Calculated properties

Au2CuGa3Sn3Zr3 in P-1, triclinic, -1% biaxial strain in the (010) plane by PET-MAD-S 1.6 (machine-learned potential) → average volume per atom 18.5 Å³/atom